Computed values

Crystal	Symmetry	System	Functional	Electron affinity χ [eV]
Rb2CdFCl3	Immm	(100) surface, 11.1 Å film	HSE12s	2.17
Si2GeSn	No. 42	(010)-oriented surface, d_slab = 4.8 Å, hydrogen termination	r2SCAN meta-GGA	3.77
Ge2ZrF8	No. 12	2D sheet, 2L	vdW-DF3-opt2	2.70
Cu2CdSiS2Se2	No. 42	(110)-oriented surface, film thickness 13.9 Å	BEEF-vdW	5.14
ZrGeO4	No. 141	(110)-oriented surface, film thickness 9.5 Å	r2SCAN meta-GGA	3.79
beta-SrHN	-	(001)-oriented surface, film thickness 11.1 Å	HSEsol	0.95
GaB3N3P	P3m1	(11-20) surface, 5.8 Å film	r2SCAN meta-GGA	3.75
NaAsS2	No. 15	(001)-oriented surface, film thickness 5.5 Å	HSE06 hybrid DFT	3.69
Ga2Al3P4As	No. 44	(010)-oriented surface, film thickness 5.8 Å	r2SCAN meta-GGA	5.03
Ca3TaN3	No. 63	(001)-oriented surface, film thickness 5.1 Å	N12	1.72
B3PAsSb	No. 8	(010)-oriented surface, film thickness 3.4 Å	PBEsol+D3(BJ)	4.03
SnGeS3	P21/c	sheet, 2 layers	MS-B86bl	3.58
SrBiBS4	No. 12	(110)-oriented surface, film thickness 11.2 Å	TASK	2.76
Li4CuNCl2	No. 71	(100)-oriented surface, film thickness 9.0 Å	HSE06 hybrid DFT	2.79
RbK2H2F	No. 139	(110)-oriented surface, film thickness 5.6 Å	r2SCAN meta-GGA	0.34
In2Al3PAs4	No. 8	(010)-oriented surface, film thickness 8.2 Å	HSE06 hybrid DFT	3.87
Cd5Se3Te2	No. 160	(010)-oriented surface, film thickness 6.6 Å	GGA-PBEsol	4.02
BaS3	No. 41	(010)-oriented surface, film thickness 8.6 Å	r2SCAN meta-GGA	3.11
LiInSi2O6 clinopyroxene	-	(001)-oriented surface, film thickness 5.1 Å	vdW-DF-C09	4.87
Sr2In2O5	No. 12	(100)-oriented surface, film thickness 14.4 Å	mBEEF	2.35
RbK4F5	-	thin film exposing the (110) face, ~11 Å thick ({321} of the parent cubic lattice), outermost K replaced by Cs	SOGGA	0.85
RbSbO2	No. 15	(001)-oriented surface, film thickness 9.3 Å	r2SCAN meta-GGA	2.00
In2Al3P5	No. 160	(11-20)-oriented surface, film thickness 6.0 Å	r2SCAN meta-GGA	4.81
La2NBi	No. 129	(100)-oriented surface, film thickness 9.5 Å	BEEF-vdW	2.75